Within HSE06 ΔSCF on r2SCAN geometries, the O atom (of those within 4 Å) whose 1s level changes most at interstitial H (charge -1) in amorphous In-Zn oxide (In:Zn = 5:1) (remark: not checked against measurements; a learned potential made the glass; some sites aren't minima in HSE06; some sites include a lasting rearrangement of the glass; most sites probably have a lower form) is found to have a 1σ spread of the O 1s core-level binding-energy shift over 30 sites of 0.32 eV.
Within HSE06 ΔSCF, an O atom (bonded to 3 Al at 1.76 to 1.79 Å; 4.6 Å from the defect's centre; 3.4 Å into the amorphous Al2O3 from the interface) at an O vacancy (charge 0; 5.1 Å into the amorphous Al2O3 from the interface) in a stack of a-HfO2/a-Al2O3 stack (remark: atoms' shifts narrowly missed their lab check; one small model of the interface) is found to have an O 1s core-level shift relative to the same atom in the defect-free structure of -0.16 eV.
Within ωB97X-D3(BJ), the metathesis reaction PtF6 + In(CH3)3 → Pt(CH3)F5 + In(CH3)2F in the gas phase is found to have a new In–F bond length in the second product of 1.98 Å, a MBO(In–F) for the new bond in the second product of 0.78 and a Hirshfeld charge of the indium atom in the second product of 0.68 e.
Within r2SCAN+rVV10//rev-vdW-DF2, the reaction CH3CH2I* → CH2CH2I* + H* on Rh(111) precovered with 9.9 F per nm² (1.01 nm² cell) (remark: not checked against measurements; the slab's lower magnetic state isn't used) is found to have a ΔE_rxn (species adsorbed separately) of 0.63 eV.
Within HSE06 on r2SCAN geometries, an O atom (bonded to 3 In and 1 Ga; 4.00 Å from the defect) at interstitial H (charge -1; as a hydroxyl; nearest metals Ga at 2.6 Å, Ga at 2.6 Å, Ga at 2.8 Å, Ga at 3.4 Å and Zn at 3.4 Å) in amorphous indium gallium zinc oxide with an atomic ratio of In:Ga:Zn = 2:3:1 (remark: such values missed their lab check; a learned potential made the glass; it may ionize in a larger cell; metals trap two of the electrons, and in HSE06 such forms are almost never as stable as charge +1; the sign means little, as η is near 1) is found to have a ¹⁷O QCC (C_Q) of 2.74 MHz.
CpZr(NMe2)3/Al(111) (clean surface) (coverage 0.91 per nm², intact) was studied in vdW-DF2 (remark: the slab relaxes otherwise than in r2SCAN+rVV10; partly dissociated, with a bond stretched by over 18%), where its d_min(N_ads-Al_surf) equals 1.95 Å.
the breaking of the germanium–germanium bond in GeH(GeH3)(OH)-GeH3 (a molecular model of germanium) by the HF2⁻ anion with the NH4⁺ cation in water (3 further explicit waters, etchant at 1 mol/L, its parts already together, direct path with no adduct) was studied in r2SCAN-D4/SMD//B3LYP-D4 (remark: this method missed its lab check; a lower path may exist; ωB97M-V's barriers for Ge and SiGe are far above those from measured etch rates), where its Gibbs energy of activation at 25 °C taken as the largest increase from the reactants or any preceding minimum equals 132.9 kJ/mol and its decadic logarithm of the Eyring–Polanyi rate per bond in s⁻¹ at 25 °C with the pre-formed etchant complex at 1 mol dm⁻³ equals -10.5.
A Mn-for-Ti substitution in rutile titanium dioxide (space group P4_2/mnm, no. 136) (charge -2, spin 5/2, about D2h symmetry, nucleus: Ti with 6 O at 1.87 to 1.99 Å, 3.56 Å from the atom with the most spin, mean of 4 alike) was studied in r2SCAN on HSE06 geometries, where its ∫(ρ↑ − ρ↓) dV over the atom's Voronoi cell equals 0.043 electrons.
Within PBEsol ΔSCF on HSE06 geometries, an O atom (bonded to 4 Hf at 2.20 to 2.46 Å; 1.3 Å from the defect's centre; 3.0 Å into the amorphous HfO2 from the interface) at an O vacancy (charge +2; 3.7 Å into the amorphous HfO2 from the interface) in a stack of a-HfO2/a-InGaZnO4 stack (remark: atoms' shifts narrowly missed their lab check; one small model of the interface; includes a wider rearrangement of the stack) is found to have a core-level shift (CLS) of O 1s from its mean binding energy inside the pristine (defect-free) amorphous HfO2 of 0.91 eV, an O 1s initial-state shift with respect to the average binding energy in the interior of the amorphous HfO2 without the defect of 1.05 eV and a ΔBE(O 1s), final-state component, w.r.t. avg. BE inside defect-free a-HfO2 of -0.14 eV.
Within r2SCAN on HSE06 geometries, a N-for-O substitution complexed with a Ti-for-Hf substitution in tetragonal hafnium silicate (HfSiO4) (space group I4_1/amd, no. 141) (charge 0, spin 1/2, about Cs symmetry, nucleus: O with 1 Si at 1.64 Å, 1 Ti at 2.02 Å and 1 Hf at 2.30 Å, 2.91 Å from the atom with the most spin, mean of 2 alike) is found to have a ¹⁷O CQ of -3.18 MHz and a ∫(ρ↑ − ρ↓) dV over the atom's Voronoi cell of 0.017 electrons.
a bilayer of ZrSSe (S-Zr-Se from the bottom) on ZrSSe (Se-Zr-S from the bottom) sliding from AcB CaB to AcB AbC stacking (sites lettered from the bottom, anions in capitals) was studied in DFT (LDA) (remark: not checked against measurements; the LDA lacks long-range dispersion), where its interlayer cohesive energy equals 10.55 meV/Å².
the reaction CH3CH(CH2)CH3* → CH3C(CH2)CH3* + H* on Al-terminated θ-CuAl2(001) precovered with 2.7 (Cp) per nm² (1.83 nm² cell) was studied in r2SCAN+rVV10//rev-vdW-DF2 (remark: not checked against measurements; the layer rearranges into a higher form than its reference, and a lower one may exist), where its ΔE_rxn (species adsorbed separately) equals -0.26 eV.
A C atom (bonded to 2 H, O and C; one of 4 alike) of intact adsorbed Si(OEt)4 on bare W(110) slab (coverage 0.88 per nm²) was studied in r2SCAN ΔSCF on r2SCAN+rVV10 geometries (remark: not checked against measurements; partly dissociated, with a bond stretched by over 18%; at best metastable, as a reacted form is lower), where its core-level C 1s binding-energy shift (relative to C bonded to 2 H, O and C in gaseous Si(OEt)4, after adding the adsorbate-free surface's work function) equals -0.53 eV, its initial-state part of the C 1s shift (relative to C bonded to 2 H, O and C in gaseous Si(OEt)4, after adding the adsorbate-free surface's work function) equals 1.68 eV and its final-state (screening) part of the C 1s shift (relative to C bonded to 2 H, O and C in gaseous Si(OEt)4, after adding the adsorbate-free surface's work function) equals -2.21 eV.
Within r2SCAN+rVV10, the ligand transfer F* + CCl4 → Cl* + CFCl3, which hands Cl to a top Al atom (originally bonded to 4 F and 2 O) on glassy AlOF (1.39 nm² cell) (remark: this method missed its lab check on barriers; a higher saddle may lie on the way; includes a rearrangement after desorption; one site of one small amorphous model; the starting site has a lower form) is found to have an effective barrier including desorption, defined as the largest rise from any state to a later state of 1.11 eV.
Within transition-state theory on r2SCAN+rVV10, the reaction Si-OH + CH3OH → Si-OCH3 + H2O of one molecule with one Si-OH bond in SiO2 (amorphous, Si:OH = 6:1, model formula Si36O75H6) (at one 1.61 Å bond picked for a low transition state, with the attacked Si bonded to 4 O, and the leaving O to 1 H and 1 Si at an angle of 121° to the bond) (remark: not checked against measurements; the glass is a bond-switching model; the highest of 2 saddles; no tunnelling or back reaction) is found to have a log10 prefactor (s⁻¹, incl. ZPE term, 25 °C) of 12.8, a log10 of the rate constant in s⁻¹ from the pre-reaction complex at 400 °C of 3.0, a log10 prefactor (s⁻¹, incl. ZPE term, 400 °C) of 11.9, a log10 of the rate constant in s⁻¹ from the pre-reaction complex at 900 °C of 6.5 and a log10 prefactor (s⁻¹, incl. ZPE term, 900 °C) of 11.6.
the gas-phase ligand exchange WH2F4 + BH3 → WH3F3 + BH2F was studied in ωB97X-D3(BJ), where its reaction entropy change ΔS at 298 K and a pressure of 1 bar equals 28.4 J/(mol K) and its change in zero-point energy on reaction equals 1.0 kJ/mol.
Within transition-state theory on rev-vdW-DF2//r2SCAN+rVV10, the reaction N-Ti(C5H5)(NMe2)2* + NH3 → N-Ti(C5H5)(NH2)(NMe2)* + HNMe2 (co-reactant's ligand exchange; following N-H* + TiCp(NMe2)3 → N-Ti(C5H5)(NMe2)2* + HNMe2; the grafted Ti is bonded to one N of the surface) on TiN(111), with a full layer of NH in the places of the next N (0.93 nm² cell) (remark: r2SCAN+rVV10 missed its lab check on barriers; a higher saddle may lie on the way) is found to have a lg(r/s⁻¹) per free surface site, gas → TS, 1 Torr, 100 °C of -6.6, a lg(r/s⁻¹) per free surface site, gas → TS, 1 Torr, 200 °C of -4.7, a lg(r/s⁻¹) per free surface site, gas → TS, 1 Torr, 300 °C of -3.4, a lg(r/s⁻¹) per free surface site, gas → TS, 1 Torr, 400 °C of -2.5, a log k (base 10, s⁻¹) referenced to the adsorbed state, T = 100 °C of -3.0 and a log k (base 10, s⁻¹) referenced to the adsorbed state, T = 200 °C of 0.0.
CdI2-type PbBr2 antiparallel bilayer on the sliding pathway from AbC AcB to AbC BaC (sites lettered from the bottom, anions in capitals) was studied in rev-vdW-DF2 (remark: not checked against measurements; sensitive to the choice of valence shells), where its EDW (shear wall, FK model) equals 0.361 eV/nm, its tensile domain wall energy γDW from the Frenkel-Kontorova model equals 0.594 eV/nm and its tensile domain-wall width w from the Frenkel-Kontorova (FK) model equals 3.57 nm.
A La-for-Hf substitution complexed with interstitial H in orthorhombic hafnium oxide (HfO2) (space group Pca2_1, no. 29) (charge -1, spin 1/2, about C1 symmetry, nucleus: O with 4 Hf at 2.13 to 2.23 Å and 1 H at 2.30 Å, 2.3 Å from the atom with the most spin) was studied in DD-PBE0 on HSE06 geometries (remark: this charge is never the stable one; the electron may be partly the host's own), where its Fermi contact hyperfine coupling a_iso of ¹⁷O equals -14.5 MHz, its A_dip(¹⁷O) (A∥ = A_iso + 2A_dip) equals -6.15 MHz, its ¹⁷O CQ equals -1.36 MHz and its ∫(ρ↑ − ρ↓) dV over the atom's Voronoi cell equals 0.035 electrons.
substitutional Ti on a Si site at the tetragonal MoSi2(110)/β-Si3N4(0001) coincidence interface (substituting on the most compressed Si site, one solute atom per 0.53 nm², matched at 3:1 surface cells, rotated by 29.9°, Si3N4 strained by 3.1% and 2.8%) was studied in DFT (r2SCAN) (remark: not checked against measurements; an idealized interface, with no sites tried inside the Si3N4), where its solute binding energy relative to a substitutional site in bulk MoSi2, negative if bound equals -1.65 eV.
Within r2SCAN+rVV10, the reaction CuCl2* + TMEDA(g) → CuCl2(TMEDA)* (TMEDA = tetramethylethylenediamine) at a top Cu atom (originally bonded to 3 O) on bare CuO(111) (1.39 nm² cell) (remark: not checked against measurements; a state may be metastable; another spin state is close in energy; r2SCAN+rVV10 distorts this crystal's cell) is found to have a ΔE_rxn for the ligand-uptake step of -1.05 eV.
Within ωB97M-V/SMD//B3LYP-D4, the aqueous cleavage of the In-O bond of In(OH)2(H2O)-OZn(OH)(H2O)2 (a cluster model of an oxide of In, Ga, Zn or Sn, such as IGZO or ITO) by HF2⁻ (3 further explicit waters, etchant at 1 mol/L, a path on which the metal first binds the new group) (remark: this method missed its lab check; includes the metal's uptake of water; the metal may hold too few waters; forms with a further bridge, which can be much lower, were left out) is found to have a complexation free energy at 25 °C (reactant complex minus separated reactants) of -27.9 kJ/mol, a Gibbs free energy at 25 °C of intermediate Int1 (after the metal binds a new ligand other than water, before bond cleavage) referenced to the infinitely separated reactants of -41.0 kJ/mol and a free energy at 25 °C of the third activated complex (2 hydrogen transfers) with the separated reactants taken as zero of -18.9 kJ/mol.
Within DFT (r2SCAN), Co migration by the vacancy mechanism in NbAl3 (space group I4/mmm) (on Al's site, paired with a vacancy of Al) (remark: not checked against measurements; activation energies built on it missed their lab check) is found to have a migration energy in the (001) plane of 1.28 eV, an upper bound on the barrier to 3D long-range migration, Em of 1.44 eV and a peak energy of the highest impurity–vacancy exchange step, measured from the most strongly bound impurity–vacancy pair of 1.28 eV.
The bound vacancy–fluorine pair in cubic vanadium (V) (space group Im-3m, no. 229) (F next to 5 V) was studied in DFT (r2SCAN) (remark: not checked against measurements; run without spin, though r2SCAN would give the crystal moments), where its binding energy of interstitial fluorine to the vacancy excluding ZPE (positive for attraction) equals 1.28 eV and its binding energy Eb between the vacancy and the F interstitial (zero-point vibrations included, positive if binding is favourable) equals 1.29 eV.
Within DFT (r2SCAN), an O atom (bonded to 2 In and 1 Ga; 3.31 Å from the defect) at an O vacancy holding two H (charge +2; as one H on metal and a hydroxyl; the missing O was bonded to 3 Ga; nearest metals Ga at 2.0 Å, Ga at 2.1 Å, Ga at 2.3 Å, Ga at 2.8 Å and Ga at 3.1 Å) in a-In-Ga-O (cation ratio In:Ga = 1:2) (remark: such values missed their lab check; a learned potential made the glass) is found to have a ¹⁷O QCC (C_Q) of 6.60 MHz and an electric-field-gradient (EFG) asymmetry η of 0.18.
O out-diffusion at the Al/Ru-terminated RuAl(110) surface (the most weakly bound atom of an adsorbed layer of 10.5 O atoms/nm² (8 per cell), with the others left on the surface, from its most stable site 2.15 to 4.3 Å deep to that up to 2.15 Å deep) was studied in rev-vdW-DF2 + harmonic transition-state theory (remark: not checked against measurements), where its log10 k (k in s⁻¹) at 200 °C equals 3.7, its log10 k (k in s⁻¹) at 300 °C equals 5.3 and its log10 k (k in s⁻¹) at 400 °C equals 6.5.
wurtzite ZnO with Na on 16.7% of the cation sites and Y on 16.7% of the cation sites (stress-free, one quasi-random Zn32Na8Y8O48 cell) was studied in r2SCAN+rVV10, where its effective coordination number of oxygen equals 3.7 and its mean bond length around O equals 2.027 Å.
gaseous HfH2Cl (name: chlorodihydridohafnium) was studied in binary-encounter-Bethe (BEB) theory on G0W0 levels//ωB97X-D3(BJ) (remark: not checked against measurements), where its ⟨σ_ion v⟩ for Maxwellian electrons at kT_e = 2 eV equals 4.9e-16 m³/s, its ⟨σ_ion v⟩ for Maxwellian electrons at kT_e = 3 eV equals 3.3e-15 m³/s, its ⟨σ_ion v⟩ for Maxwellian electrons at kT_e = 5 eV equals 1.8e-14 m³/s and its ⟨σ_ion v⟩ for Maxwellian electrons at kT_e = 10 eV equals 8.2e-14 m³/s.
Within B3LYP-D4/C-PCM with no outer waters, Ti(H2PO4)(H3PO4)(OH)(H2O)3²⁺ (aq) (octahedral, singlet, ligand bound by 2 phosphoryl O, protonated at phosphoryl O ×5; ligand, in any protonation state: phosphate) is found to have an O–H bond length for the most positively charged H of 0.976 Å, a vibrational ZPE of 464.5 kJ/mol and a coordination number of the Ti center of 6.
The etch step (*Ge)2(*GeF)GeF + MeOH(g) → (*Ge)2(*GeF)Ge(OCH3) + HF(g) (MeOH replacing F) on Ge(100)-(2×1), with one F on each dimer atom (1.28 nm² cell) was studied in r2SCAN+rVV10, where its length of the newly formed Ge–O bond in the product equals 1.77 Å.
the aqueous cleavage of the Si-N bond of Si(NH2)(OH)2-N(SiH3)2 (a cluster model of silicon nitride) by H2F3⁻ (3 further explicit waters, etchant at 1 mol/L, associative path) was studied in PBE0-D3(BJ)/SMD//B3LYP-D4 (remark: this method missed its lab check; probably overstates the barrier, as another protonated group would leave first; ωB97M-V's Si-N barriers are far below those from measured etch rates), where its effective activation Gibbs energy at 25 °C (maximum rise above the lowest preceding minimum, reactants and off-path minima included) equals 38.0 kJ/mol and its log10 of the Eyring rate constant per bond (s⁻¹) at 25 °C and 1 M etchant equals 6.1.
Within r2SCAN+rVV10, wurtzite ZnO with Na on 8.33% of the cation sites and compensating vacancies on 4.17% of the O sites (stress-free, one quasi-random Zn44Na4O46 cell, lowest unconstrained path found for polarization reversal in 48 formula units) (remark: not checked against measurements) is found to have a switching barrier Eb of 49.8 meV per formula unit.